Calculated properties

1. Rh2NiAl3 (space group P4/mmm), (101) surface, 11.2 Å film: OFR2 DOS within ~0.2 eV of E$_F$ 0.548 states/eV per atom
2. Nb5W2 (space group I4/mmm), (100) surface, 8.0 Å film: HISS DOS within ~0.2 eV of E$_F$ 0.657 states/eV per atom
3. beta′-AgCd: r²SCAN DOS within ~0.2 eV of E$_F$ 0.249 states/eV per atom, mean Fermi speed 15.64 10⁵ m/s
4. Sc$_4$Co$_2$Cu (space group R$\bar{3}$m), (10$\bar{1}$1)-oriented surface, 11.2 Å film: GGA-PBEsol DOS within ~0.2 eV of E$_F$ 0.838 states/eV per atom
5. CaNiGe (space group P4/nmm): GGA-PBEsol DOS within ~0.2 eV of E$_F$ 0.716 states/eV per atom
6. La$_4$RuAu (space group C2/c), (001)-oriented surface, 12.2 Å film: r2SCAN+SOC DOS within ~0.2 eV of E$_F$ 1.012 states/eV per atom
7. SrCaAg$_3$ (space group Cmcm), (001)-oriented surface, 9.3 Å film: r2SCAN+SOC DOS within ~0.2 eV of E$_F$ 0.479 states/eV per atom
8. Bi$_2$Pd (space group Fm$\bar{3}$m), (110)-oriented surface, 7.2 Å film: LDA DOS within ~0.2 eV of E$_F$ 0.450 states/eV per atom
9. Cu3BiSe4 (space group Pmn21), (110) surface, 10.4 Å film: MS-PBEl DOS within ~0.2 eV of E$_F$ 0.671 states/eV per atom
10. Pt$_3$Ge$_2$Si$_2$ (space group C2/m), (001)-oriented surface, 5.0 Å film: r2SCAN+SOC (remark: doubtful) DOS within ~0.2 eV of E$_F$ 0.594 states/eV per atom
11. Ta$_4$Co$_5$, slab model of the (100) surface, about 12 Å thick ({110} on the underlying cubic axes), with Ru for the outermost Co: r²SCAN DOS within ~0.2 eV of E$_F$ 0.825 states/eV per atom
12. Hf5Ru4Ni (space group P4/mmm), (110) surface, 9.0 Å film: LDA DOS within ~0.2 eV of E$_F$ 0.741 states/eV per atom
13. ScZrRuFe (space group F$\bar{4}$3m): HSE03 DOS within ~0.2 eV of E$_F$ 0.392 states/eV per atom, mean Fermi speed 7.042 10⁵ m/s
14. Ti$_3$Ir$_2$CuGaAl$_2$ (space group Amm2), (010)-oriented surface, 12.4 Å film: HSE12s DOS within ~0.2 eV of E$_F$ 0.482 states/eV per atom
15. Sc$_5$HfZn$_6$, slab model of the (010) surface, about 14 Å thick ({110} on the underlying cubic axes): r²SCAN DOS within ~0.2 eV of E$_F$ 0.979 states/eV per atom
16. Mg$_5$Pt$_2$ (space group C2/c), (001)-oriented surface, 3.7 Å film: HISS (remark: doubtful) DOS within ~0.2 eV of E$_F$ 0.388 states/eV per atom
17. ordered RuGe$_{0.5}$Si$_{0.5}$ (space group Fm$\bar{3}$m), (110)-oriented surface, 6.3 Å film: HSE DOS within ~0.2 eV of E$_F$ 0.400 states/eV per atom
18. MgGa$_3$ (space group Pm$\bar{3}$m): GGA-PBEsol DOS within ~0.2 eV of E$_F$ 0.352 states/eV per atom, mean Fermi speed 12.52 10⁵ m/s
19. WCr5 (space group C2/m): vdW-DF-cx DOS within ~0.2 eV of E$_F$ 0.707 states/eV per atom
20. ScZrGe (space group P4/nmm), (001)-oriented surface, 7.5 Å film: rev-vdW-DF2 DOS within ~0.2 eV of E$_F$ 0.642 states/eV per atom
21. Ti$_3$TaIn$_2$ (space group P4/mmm), (110)-oriented surface, 7.0 Å film: GGA-PBEsol DOS within ~0.2 eV of E$_F$ 1.338 states/eV per atom
22. Ta$_8$Sn (space group I4/mmm), (110)-oriented surface, 13.9 Å film: HSE12s DOS within ~0.2 eV of E$_F$ 0.792 states/eV per atom
23. PdAuIn$_2$, slab model of the (110) surface, about 12 Å thick, with Cu for the outermost In: r²SCAN (remark: doubtful) DOS within ~0.2 eV of E$_F$ 0.323 states/eV per atom
24. CoNi$_2$Cu$_5$ (space group R3m), (11$\bar{2}$0)-oriented surface, 3.7 Å film: r2SCAN+rVV10 (remark: doubtful) DOS within ~0.2 eV of E$_F$ 0.490 states/eV per atom
25. Nb$_5$Al$_3$ (space group I4/mcm), (101)-oriented surface, 11.3 Å film: vdW-DF3-opt2 DOS within ~0.2 eV of E$_F$ 0.923 states/eV per atom
26. Mg$_6$Bi$_2$N (space group Fm$\bar{3}$m), (111)-oriented surface, 5.2 Å film: GGA-PBEsol DOS within ~0.2 eV of E$_F$ 0.519 states/eV per atom
27. ScPt$_2$In, slab model of the (110) surface, about 9 Å thick, with Al for the outermost In: MS0 DOS within ~0.2 eV of E$_F$ 0.425 states/eV per atom
28. W$_7$Ni$_6$ (space group R$\bar{3}$m), (10$\bar{1}$1)-oriented surface, 8.1 Å film: vdW-DF3-opt1 DOS within ~0.2 eV of E$_F$ 1.041 states/eV per atom
29. ZrAg$_4$ (space group Immm), (001)-oriented surface, 7.3 Å film: r²SCAN DOS within ~0.2 eV of E$_F$ 0.446 states/eV per atom
30. Ti$_3$W$_3$Al$_2$ (space group R32): r²SCAN DOS within ~0.2 eV of E$_F$ 1.020 states/eV per atom
31. ScGaAl, slab model of the (001) surface, about 8 Å thick (on the ordered crystal's own axes), with In for the outermost Ga: GGA-PBEsol DOS within ~0.2 eV of E$_F$ 0.637 states/eV per atom
32. α-Sr$_2$VO$_4$, (100)-oriented surface, 5.7 Å film: HSE DOS within ~0.2 eV of E$_F$ 0.056 states/eV per atom, spin polarisation of the electronic states near the Fermi level 100 %, highest spin magnetic moment among all atomic sites 1.261 μ_B